When Ir2Co3AgNi2Al8 (Amm2) (on the lattice of Ir2AgPt3Ni2Al8) is calculated with r2SCAN meta-GGA, the mean nearest-neighbour distance is 2.585 angstrom and the mean radius of the first coordination shell around the cobalt site is 2.751 angstrom.

We ran DFT (PBEsol) on Co2NiCu3Sn2 (Pm) (ε = +1% along [001], all other strain components zero) and found that its mean nearest-neighbour distance is 2.552 angstrom, its shortest Co–neighbor distance in the first coordination shell is 2.524 angstrom and its longest Co–X distance (X = first-shell neighbor) is 2.841 angstrom.

When La3NbO7 (Cmcm) (ε = +2.4% along [010], all other strain components zero) is calculated with HSE06 hybrid DFT, the mean nearest-neighbour distance is 2.164 angstrom, the shortest Nb–neighbor distance in the first coordination shell is 1.991 angstrom and the longest Nb–X distance (X = first-shell neighbor) is 1.991 angstrom.

We ran DFT (PBEsol) on MnPtCuAl (F-43m) (moments aligned ↑↑↓↓) and found that its mean nearest-neighbour distance is 2.596 angstrom.